Simulation summary

| crystal | symmetry | case | method | remark | result |
|---|---|---|---|---|---|
| gas-phase dissociative electron attachment e⁻ + SnMeF3 → SnMeF2 + F⁻ | - | - | r2SCAN-D4//ωB97X-D3(BJ) | not checked against measurements | thermodynamic threshold (T = 0 K) 1.50 eV |
| second intermediate in the aqueous oxidation of the In-As bond of In(OH)2(H2O)-AsH2 (a cluster model of InAs) by H2O2 | - | 3 further explicit waters, etchant at 1 mol/L, multistep oxidation; at this point: with the bond whole and no new group other than water on the metal after the oxidant has split | ωB97M-V/SMD//B3LYP-D4 | - | Wiberg bond order between the central In and the leaving As 0.45; IAO atomic charge at the In centre 1.48 e; IAO charge on the leaving As 0.74 e |
| a-InGaZnO (In:Ga:Zn = 4:2:3) | - | O atom (of a hydroxyl; neighbours In at 2.22 Å (which has 6 O), In at 2.29 Å (6 O), In at 2.36 Å (7 O); H at 0.971 Å; 0.97 Å from the defect) at interstitial H (charge +1; as a hydroxyl; nearest metals In at 2.7 Å, Ga at 2.7 Å, In at 2.8 Å, In at 2.8 Å and Ga at 3.2 Å) | LAK with a full core hole on r2SCAN geometries | such values missed their lab check; a learned potential made the glass | defect-induced shift of the same atom's O K-edge onset 2.03 eV; O K-edge XANES centroid shift (same atom, with defect minus without) 0.88 eV |
| Be/Si co-substituted wurtzite AlN with cation-site fractions of 12.5% Be and 12.5% Si | - | zero external stress, random alloy modelled by one Al₃₆Be₆Si₆N₄₈ SQS | r2SCAN+rVV10 | - | average effective coordination number of N 3.9; d_mean(N), bond length 1.851 Å |
| gas-phase dissociation GaF3(NCMe) → GaF2(NCMe) + F | - | NCMe: acetonitrile | r2SCAN-D4//ωB97X-D3(BJ) | not checked against measurements | BDE(0 K) 5.55 eV |
| rock-salt ZnO doped with 25 at.% Ca (cation basis) | - | zero external stress, random alloy modelled by one Zn₃₆Ca₁₂O₄₈ SQS | HSE06 on r2SCAN+rVV10 geometries | this method missed its lab check | calculated band gap (counting any defect levels) 3.40 eV |
| β-Si₃N₄ | P6₃/m, hexagonal | complex of oxygen substituting for nitrogen and carbon substituting for silicon (O_{N}–C_{Si}), charge -2, spin 1/2, on the N site with 3 Si at a mean 1.74 Å, about C1 symmetry, nucleus: Si with 1 O at 1.64 Å, 3 N at 1.75 to 2.08 Å and 1 C at 1.95 Å, 1.95 Å from the atom with the most spin | DD-PBE0 on HSE06 geometries | the isotropic part lacks core polarization | A_iso(²⁹Si) 36.7 MHz; silicon-29 dipolar hyperfine coupling constant (A∥ − A_iso)/2 1.63 MHz |
| tetragonal (P42/nmc) HfO2 with Ca on 3.12% of the cation sites and compensating vacancies on 1.56% of the O sites | - | clamped to the polar phase's (001) plane at -2% biaxial strain, in its own lowest orientation, one quasi-random Hf31CaO63 cell | PBEsol | not checked against measurements | mean electronic dielectric constant 5.14 |
| amorphous ternary oxide containing gallium and zinc in a mole ratio of 1 to 1 | - | Zn atom (neighbours O at 1.92, 1.96, 1.98 and 2.01 Å; nearest metal Zn at 2.92 Å; 4.99 Å from the defect) at an O vacancy (charge +1; the missing O was bonded to 2 Ga and 1 Zn; nearest metals Ga at 1.9 Å, Ga at 1.9 Å, Ga at 3.5 Å, Ga at 3.6 Å and Zn at 3.6 Å) | LAK on r2SCAN geometries | not checked against measurements; a learned potential made the glass; the structure isn't a minimum in HSE06; the isotropic part lacks core polarization; this form is never the stable one in HSE06 | isotropic ⁶⁷Zn hyperfine coupling constant 6.7 MHz; ⁶⁷Zn hyperfine principal value (smallest in magnitude) 5.2 MHz; intermediate-magnitude principal value of the ⁶⁷Zn hyperfine tensor 5.8 MHz; largest-magnitude principal value of the ⁶⁷Zn hyperfine tensor 9.1 MHz |
| (0001) surface of α-quartz (SiO₂) with 9.7 geminal silanol groups per nm² | - | Cl atom (bonded to Al; accepting an H bond from O) of intact adsorbed AlMe2Cl, coverage 0.70 × 10¹⁴ cm⁻² | HSE06 ΔSCF on r2SCAN+rVV10 geometries | not checked against measurements | core-level Cl 2p3/2 binding-energy shift (relative to Cl bonded to Al in gaseous AlMe2Cl) -1.10 eV |
| polar orthorhombic ZrO₂ with Te substituting for 6.25% of the cations | - | σ = 0, Zr₃₀Te₂O₆₄ SQS (one configuration), monodomain, direction 1 = longest axis, direction 3 = +P defined from the fluorite structure | PBEsol | not checked against measurements | stiffness coefficient C11 349 GPa; stiffness coefficient C22 356 GPa; stiffness coefficient C33 348 GPa; stiffness coefficient C23 122 GPa; stiffness coefficient C13 111 GPa; stiffness coefficient C12 143 GPa |
| reaction MoCp(CO)2(NO)(g) + 1/4 CH3CH(CH3)OH(g) → Mo(s) + 1/4 CH3C(CH3)O(g) + 11/8 CH2CHCCH(g) + 3/2 CO2(g) + 1/2 N2(g) | - | - | ωB97M-V with measured sublimation enthalpies | this method missed its lab check | ΔH_298K for the reaction -0.20 eV |
| gaseous RuH4 | - | name: ruthenium tetrahydride | binary-encounter-Bethe (BEB) theory on Hartree-Fock orbitals with an ωB97M-V threshold | not checked against measurements; Hartree-Fock's electronic state may differ from DFT's | total electron-impact ionization cross section at 70 eV 8.57 Å²; total electron-impact ionization cross section at 100 eV 8.24 Å²; total electron-impact ionization cross section at 200 eV 6.53 Å²; total electron-impact ionization cross section at 500 eV 3.85 Å²; total electron-impact ionization cross section at 1000 eV 2.34 Å² |
| O vacancy with 2 added F atoms near the amorphous Al₂O₃/amorphous InGaZn₄O₇ interface | - | depth in a-Al₂O₃ = 0.2 Å, relative to interface 1 | HSE06 | one site in one model; not checked against measurements | binding energy of 2 F relative to free atoms (positive = bound), in charge state 0 before and after 9.42 eV |
| the bcc Mo(110) / bcc W(110) junction | - | the lowest in energy of 3 small samples, listed from the bottom up, strained by up to 0.3%, close-packed rows parallel, with about 50% of the atoms exchanged at random between the two interfacial planes | PBEsol+SOC + Landauer transport | the same calculation in r2SCAN missed its lab check on sharp joins of pure metals; the mixing is imposed, and needn't be stable | AR 0.326 fΩ m²; mean probability of electron backscattering into the lower Mo for incidence from that side 39.6 %; average electron reflection coefficient, incident from the top W 6.33 %; areal Landauer conductance 0.7042 ×10¹⁵ S/m² |
| baddeleyite-type HfO₂ | - | native hafnium interstitial (Hfᵢ), charge +3, spin 1/2, about C1 symmetry, nucleus: O with 3 Hf at 2.00 to 2.08 Å, 3.98 Å from the atom with the most spin | r2SCAN on HSE06 geometries | in a test radical the isotropic part was over 25% off the all-electron value | ¹⁷O isotropic hyperfine coupling constant -2.57 MHz; axial component of the ¹⁷O hyperfine tensor, (A∥ − A_iso)/2 -2.68 MHz |
| aqueous [Ce(C2H5O7P2)(OH)(H2O)5]⁻ | - | square antiprismatic, doublet, ligand bound by 2 phosphoryl O, protonated at alcohol O and phosphoryl O; ligand, in any protonation state: 1-hydroxyethane-1,1-diphosphonate | ωB97M-V/SMD//B3LYP-D4 with no outer waters | - | partial charge on Ce from IAO population analysis 1.38 e; intrinsic atomic orbital charge on the 1-hydroxyethane-1,1-diphosphonate ligand -2.22 e; IAO group charge averaged over the water ligands 0.07 e; partial charge on the hydroxide ligand from intrinsic atomic orbital analysis -0.53 e; maximum hydrogen IAO charge 0.425 e; spin population at the Ce center 1.01 |
| gas-phase reaction ZrF(NMe2)3 → ZrF(NMe2)2 + NMe2 | - | - | a collision-limit estimate on ωB97M(2)//PBE0-D3(BJ) | not checked against measurements | log10 of an upper bound on the high-pressure rate constant in s⁻¹ at 200 °C -21.3; log10 of an upper bound on the high-pressure rate constant in s⁻¹ at 300 °C -14.1; log10 of an upper bound on the high-pressure rate constant in s⁻¹ at 400 °C -9.1 |
| Σ19 (32-50)[0001] symmetric tilt grain boundary in hcp Zr | - | - | PBEsol | the same calculation in r2SCAN missed its lab check; a lower structure may exist; may depend on the cell's size | grain-boundary energy, γ_GB 0.462 J/m² |
| zero-bias junction of w-AlN(0001) with N-terminated TiN(111) on both sides | - | 8 cation monolayers, single-domain state, abrupt contacts to rs-TiN strained onto the film | PBEsol on r2SCAN+rVV10 geometries | not checked against measurements; an electrode reconstructed; sensitive to the k-mesh | out-of-plane electric field E_film (negative if opposed to the polarization P) 2.1 MV/cm |
| Ru | P6₃/mmc, hexagonal | freestanding NW (wire axis ∥ [0001], D = 0.49 nm), 6 atoms in one repeat length | r2SCAN | magnetic here, unlike the bulk, perhaps spuriously | average change in bond distances from the unrelaxed bulk cut to the optimized geometry -4.5 %; maximum transverse internuclear separation d_max in the wire 2.8 Å |
| Sb substituting for one Si atom in the top layer of the Ni/Si-terminated NiSi(111) surface | - | b < a < c setting | rev-vdW-DF2 | this method missed its lab check on pure metals | energy change on replacing one silicon atom with antimony drawn from gaseous SbH₃ less 3/2 H₂, the removed atom going to solid silicon -2.09 eV; energy change on moving the impurity to this site from an equivalent site 4.9 Å below the surface -2.07 eV |
| gas-phase reaction Al(Me-amd)(CH3)2 → AlH(CH3)2 + CH3NC(CH3)NCH2 | - | Me-amd: N,N'-dimethylacetamidinate | r2SCAN-D4//ωB97M-V | the same calculation in ωB97M-V missed its lab check on main-group barriers; the saddle lies below the separated products; a bond opens before this saddle, over an unknown barrier | Eyring activation enthalpy at 298 K (single step) 188.6 kJ/mol |
| a-InGaZnO (In:Ga:Zn = 2:1:2) | - | Zn atom (bonded to 4 O at 1.87 to 2.13 Å), quenched sample no. 2, free of defects | r2SCAN | such values missed their lab check; a learned potential made the glass | ⁶⁷Zn NMR quadrupolar coupling parameter C_Q -30.2 MHz; η (EFG) 0.87 |